compound & symmetry & system & theory & result \\
\hline
ZrMoP(10-10) surface & P-62m & 17.9 Å film & SevenNet-0 (machine-learned potential) & surface energy 1.8 J/m² \\
W6C5 & C2/m & (010) surface, 13.7 Å film & DFT (PBEsol) & density of states within about 0.2 eV of the Fermi level 0.450 states/eV per atom \\
1T-TiSe$_{2}$ & P-3m1 & freestanding sheet, 1 layer & DFT-LDA & work function 5.6 eV \\
In$_{2}$AlPAs$_{2}$(010) surface & Cm & 8.4 Å film & PBE0@PBE & computed band gap 2.5 eV \\